Formula  System  Functional  Remark  Log10 of the Eyring rate per bond in s⁻¹ (25 °C, 1 mol/L of preassociated etchant)
In–O scission by 2 HF(aq) in the In(OH)2(H2O)-OIn(OH)2(H2O) cluster representing In2O3  pathway with the new ligand coordinating to the metal first, 3 additional explicit waters, preformed etchant complex at 1 mol/L  ωB97M-V/C-PCM//B3LYP-D4  this method missed its lab check; the metal has fewer neighbors than in many solids, so may react far more easily than its film; the metal may hold too few waters; ωB97M-V's barriers on metals are below measured ones; forms with a further bridge, which can be much lower, were left out  4.3